rhombohedral As7BGa6 (R3m) | HSE06 hybrid DFT | calculated band gap: 0.65 eV